r²SCAN+D4 run on monoclinic Au2 Ca3 Sr4 in C2/m, (0 1 0) slab, 8.3 Å thin film finished: electronic DOS in a window of about ±0.2 eV centered on the Fermi energy = 0.884 states/eV per atom
GGA-PBEsol run on tetragonal F1 O3 Sc1 Sr2 in P4/nmm finished: directional harmonic mean hole mass ⟨1/mh*⟩⁻¹ = 1.697 mₑ, Voigt–Reuss–Hill shear modulus = 47.86 GPa, VRH Young's modulus = 124.4 GPa, c11 = 172.0 GPa, c12 = 69.87 GPa
r²SCAN+D3(BJ) run on TiSn2S2Te3Se in Cm finished: electronic DOS in a window of about ±0.4 eV centered on the Fermi energy = 0.306 states/eV per atom, alloy formation enthalpy from the C2/m parent compounds TiSn2S2Se4 and TiSn2S2Te4 = -3.081 meV/atom
HSE run on rhombohedral Al4 In1 P3 Sb2 in R3m finished: cell parameter a = 4.124 angstrom, unit cell dimension c = 50.60 angstrom, density ρ = 3.737 g/cc, avg. NN distance rNN = 2.441 angstrom, separation of the closest pair of atoms = 2.356 angstrom
r²SCAN run on TaMo3Ge4Si4 in Pm, neutral C interstitial, 24-atom cell, from the pure elements finished: ΔEf = 2.67 eV
HSE run on monoclinic As4 Bi1 P1 Y6 in C2/m finished: electronic DOS in a window of about ±0.4 eV centered on the Fermi energy = 0.081 states/eV per atom
GGA-PBEsol run on orthorhombic Al2 Ni1 in Immm, (1 0 0) slab, 7.8 Å thin film finished: WF = 4.62 eV
HSE run on monoclinic As3 Nb4 P3 Ta2 in Cm, vanadium replacing niobium (site 1 of 4), 1/12 substitution finished: substitution energy = 0.71 eV
r²SCAN+D3(BJ) run on tetragonal Mo2 Ta1 Ti1 in P4mm, point defect Ti(Mo)^0 (8-fold site), cell size N_atoms = 32 finished: electronic DOS in a window of about ±0.4 eV centered on the Fermi energy = 1.035 states/eV per atom
GGA-PBEsol run on monoclinic As2 In5 Sb3 in Cm, (0 1 0) slab, 6.7 Å thin film finished: ionization energy = 4.73 eV
LDA run on ZnIn2Se2S2 in Cmm2 finished: average electron effective mass = 0.14 mₑ
HSE run on rhombohedral Au2 Pd1 Zn2 in R-3m, point defect V(Au)^0, cell size N_atoms = 35 finished: electronic DOS in a window of about ±0.4 eV centered on the Fermi energy = 0.206 states/eV per atom
r²SCAN run on rhombohedral Al1 Ca1 Ga2 Pd4 in R-3m, point defect Al(Ga)^0, cell size N_atoms = 32 finished: mean outward relaxation of the nearest neighbours around the defect = -0.026 angstrom, maximum displacement of a host atom from its unrelaxed position = 1.104 angstrom
PBEsol+D3(BJ) run on As1 P3, nanosheet (remark: doubtful) finished: ionization energy = 5.80 eV
WC run on AlB2-type magnesium diboride in P6/mmm finished: electronic DOS in a window of about ±0.4 eV centered on the Fermi energy = 0.232 states/eV per atom
SevenNet-0 (machine-learned potential) run on hexagonal Mg1 Pb1 S1 Se1 in P-6m2, (11-20) slab, 5.9 Å thin film finished: γ_surf = 0.41 J m-2
HSE run on triclinic Nb5 S2 in P-1, point defect S(Nb)^0 (13-fold site), cell size N_atoms = 28 finished: electronic DOS in a window of about ±0.4 eV centered on the Fermi energy = 0.522 states/eV per atom
PBEsol+SOC run on tetragonal Al3 Co3 Ir4 Pt2 in I4/mmm finished: calculated bandgap = 0.00 eV
HSE03 run on tetragonal B1 Cr1 Zr1 in P4/nmm, point defect V(Cr)^0, cell size N_atoms = 24 finished: electronic DOS in a window of about ±0.4 eV centered on the Fermi energy = 0.644 states/eV per atom
r²SCAN+rVV10 run on rhombohedral Al2 Cu5 in R-3m, (10-11) slab, 11.5 Å thin film (remark: doubtful: a label or description may not fit the structure that was computed) finished: electronic DOS in a window of about ±0.2 eV centered on the Fermi energy = 0.312 states/eV per atom
GGA-PBEsol run on cubic Ag1 Al1 Hf1 Pd1 in F-43m, (1 1 0) slab, 13.6 Å thin film finished: electronic DOS in a window of about ±0.2 eV centered on the Fermi energy = 0.574 states/eV per atom
GGA-PBEsol run on NaBeP in P63/mmc, neutral Na-on-Be antisite, 54-atom cell finished: total spin moment per cell = 1 μB, maximum spin magnetic moment on a single atom = 0.105 μB
HSE run on K2NaYI6 in R3, S substituting for I (site 2 of 2), 1 in 18 finished: calculated widest gap in the density of states around EF = 2.638 eV, calculated HOMO-LUMO energy gap ΔEHL = 1.760 eV, total spin moment per cell = 1 μB, maximum spin magnetic moment on a single atom = 0.662 μB
HSE run on SnGe2SSe2 in P3m1, Ga substituting for Sn (next to 3 S and 3 Se), 25% Ga finished: calculated HOMO-LUMO energy gap ΔEHL = 0.000 eV
r²SCAN run on CoB in Cmcm finished: electronic DOS in a window of about ±0.4 eV centered on the Fermi energy = 0.405 states/eV per atom
GGA-PBEsol run on monoclinic potassium germanium trichloride in P2_1/m, point defect In(Ge), 1/6 substitution finished: total spin moment per cell = 1 μB, maximum spin magnetic moment on a single atom = 0.233 μB
HISS run on tetragonal Hg2 Mg3 Se5 in I-4m2 finished: average electron effective mass = 0.17 mₑ
HSEsol run on orthorhombic Al1 Sn5 Zr10 in Amm2, well-separated dopants finished: electronic DOS in a window of about ±0.4 eV centered on the Fermi energy = 0.437 states/eV per atom
r²SCAN run on tetragonal Cl2 Cu1 F1 Rb1 in I4/mcm, (1 0 0) slab, 7.3 Å thin film finished: avg. NN distance rNN = 2.312 angstrom, distance between the top and bottom atomic planes of the slab = 6.727 angstrom, separation of the closest pair of atoms = 1.951 angstrom
r²SCAN+D3(BJ) run on trigonal I6 Mg2 V1 in P-31m, nanosheet, 1L finished: average electron effective mass = 2.27 mₑ
r²SCAN+D3(BJ) run on hexagonal niobium diselenide in P6_3/mmc, point defect Pd(Nb) (site 2 of 2), 1/16 substitution (remark: doubtful: the cells may differ in a second way, such as a distortion that only some of them made, so their differences needn't come from the stated change) finished: substitution energy = 2.22 eV
r²SCAN run on Ga4Al4N7P in Pm, Pb substituting for Al (site 1 of 4), 1 in 8 finished: substitution energy = 5.62 eV